Computed values

| compound | symmetry | case | functional | remark | result | measured |
|---|---|---|---|---|---|---|
| MoWHf₂N₄ | C2/m | - | r2SCAN | - | lattice constant a 12.67 Å; lattice constant b 2.942 Å; lattice constant c 5.098 Å; density 13.22 g/cm³; mean distance to the nearest neighbour 2.217 Å; β of the conventional cell 113.7 ° | - |
| NiAs-type CrSb | P63/mmc | spins alternating (0001) planes | PBE | - | lattice constant a 4.169 Å; lattice constant c 5.358 Å; density 7.156 g/cm³; mean distance to the nearest neighbour 2.717 Å | CrSb (NiAs type, P63/mmc): a = 4.11, c = 5.47 Å; CrSb (hexagonal, P63/mmc): density 7.08 g/cm³ |
| TaAsO | P2₁/c | - | MACE-MPA-0 (machine-learned potential) | without LO-TO splitting | highest zone-center phonon frequency 440 cm⁻¹ | - |
| ordered WSe₀.₅Te₁.₅ | - | sheet | HSE06@PBE | doubtful | electron affinity 3.4 eV | - |
| ordered InAs₀.₇₅P₀.₂₅ | P-43m | - | HSE06 | - | computed smallest direct gap 0.387 eV | - |
| lanarkite (Pb₂SO₅) | - | - | SCAN | doubtful | hole mass (harmonic mean over directions) 1.682 m_e | - |
| Mo₂Zr₃HfN₆ | P-3m1 | - | PET-MAD-S 1.6 (machine-learned potential) | - | formation energy -1.2 eV per atom | - |
| SnSi5C6 | P3m1 | - | PET-MAD-S 1.6 (machine-learned potential) | - | bulk modulus 196 GPa | - |
| NbOS | - | sheet, -1.2% biaxial strain in its plane | PET-OMat-S (machine-learned potential) | - | energy relative to the unstrained cell 4.361 meV/atom; mean in-plane stress, positive in tension -2.062 N/m | - |
| B₅N₃Sb₂ | R3m | - | PET-MAD-S 1.6 (machine-learned potential) | - | formation energy 0.3 eV per atom | - |
| Ni₆Pd₃PtMn₂ | Pmm2 | - | PBE | - | net magnetic moment 1.1 μB per atom | - |
| VSn4S9Se | P3m1 | - | r2SCAN | - | density of states within about 0.4 eV of the Fermi level 0.161 states/eV per atom; spin polarisation near the Fermi level 79.92 %; largest spin moment on one atom 1.422 μB | - |
| Ru₂Si | Pnma | +1% biaxial strain in the (100) plane | r2SCAN | - | lattice constant a 5.214 Å; lattice constant b 4.047 Å; lattice constant c 7.462 Å; density 9.712 g/cm³; mean distance to the nearest neighbour 2.460 Å; shortest distance from Ru to its first shell of neighbours 2.460 Å | unstrained Ru2Si (orthorhombic, Pnma): density 9.75 g/cm³ |
| MoWS₂Te₂ | - | sheet, +2.4% biaxial strain in its plane | r2SCAN | - | mean distance to the nearest neighbour 2.519 Å; height between the outermost atoms 3.588 Å; shortest distance from W to its first shell of neighbours 2.397 Å; longest distance from W to its first shell of neighbours 2.397 Å | - |
| ordered MgTe₀.₂₅Se₀.₇₅ | P-43m | - | PBEsol | - | hole mass (harmonic mean over directions) 0.463 m_e; shear modulus (Hill average) 14.12 GPa; Young's modulus (Hill average) 38.31 GPa; elastic constant C11 55.30 GPa; elastic constant C12 39.26 GPa | - |
| AlBN₂ | P-4m2 | +3.6% shear strain between [100] and [001] | GW (G0W0@PBE) | - | computed smallest direct gap 4.486 eV | - |
| Fe₂MnGe | R-3m | -3% biaxial strain in the (0001) plane | PBE | doubtful | volume 11 Å³ per atom | - |
| WTiC | P3m1 | - | rev-vdW-DF2 | - | computed band gap 0.0 eV | - |
| InBSb₂ | P3m1 | - | PET-OMat-S (machine-learned potential) | - | lowest optical phonon at the zone centre (negative if imaginary) 38.72 cm⁻¹ | - |
| InBNSb | R3m | -0.75% uniaxial strain along [11-20] | PBEsol | - | density of states within about 0.2 eV of the Fermi level 0.126 states/eV per atom; energy relative to the unstrained cell 0.434 meV/atom; uniaxial stress, positive in tension -1.116 GPa | - |
| Ge2Si | P3m1 | -1.5% uniaxial strain along [11-20] | GFN1-xTB (tight binding) | doubtful: the gap is so narrow that the bands may be crossed or inverted | computed smallest direct gap 0.245 eV | - |
| NiAs-type MoN | - | at 5 GPa | PBE | - | change in volume -1.388 % | - |
| CsCl-type ZrCu | - | - | RPBE | - | density of states within about 0.2 eV of the Fermi level 1.446 states/eV per atom; mean Fermi velocity 2.782 10⁵ m/s | - |
| rock-salt PbTe | - | - | RPBE | - | computed smallest direct gap 0.938 eV | smallest direct gap 0.32 eV (rocksalt, 300 K, direct) |
| ZrAl₂SrO₆ | P4/mmm | at 6 GPa | PBE | - | mean electron effective mass 0.59 electron masses | - |
| V3Ti3Al2C4 | P3m1 | - | PBEsol | - | density of states within about 0.4 eV of the Fermi level 0.444 states/eV per atom | - |
| In₂ZnSe₄ | Ama2 | - | PBE+D3 | doubtful: it includes the strain energy of another functional's geometry | energy relative to the I-4 order 17.79 meV/atom | - |
| HfTi2N3 | C2/m | -3% biaxial strain in the (001) plane | PBE | - | volume 10 Å³ per atom | - |
| Li2TiO3 | C2/c | on the lattice of Li2ZrO3 | HSE06 | - | computed band gap 3.7 eV | - |
| In₂Sb₂SeTe₅ | Cm | - | PBE+D3(BJ) | - | mean distance from the In site to its 5 nearest neighbours 3.024 Å | - |
| ordered MoSe₁.₅Te₀.₅ | P3m1 | +1.5% biaxial strain in the (0001) plane, other dimensions held | LDA (VWN) | - | hole mass (harmonic mean over directions) 1.031 m_e | - |
| PbTiSr₂O₆ | P4/mmm | at 5 GPa | LDA+U | - | computed smallest direct gap 1.882 eV | - |